Simulation summary

* indium gallium aluminum oxide In2GaAlO6 (R3): MACE-MPA-0 (machine-learned potential) (remark: without LO-TO splitting) highest optical phonon frequency at Γ 631 1/cm
* Ge2Mg3O8Zn (R-3m): MACE-MPA-0 (machine-learned potential) (remark: without LO-TO splitting) highest optical phonon frequency at Γ 695 1/cm
* intermetallic MnAuNiIn (F-43m): PET-OMat-S (machine-learned potential) average volume per atom 16.1 Å^3/atom
* gallium aluminum phosphide Ga3Al2P5 (Cm), uniaxial strain ∥ [100]: -1%: SevenNet-0 (machine-learned potential) average volume per atom 20.8 Å^3/atom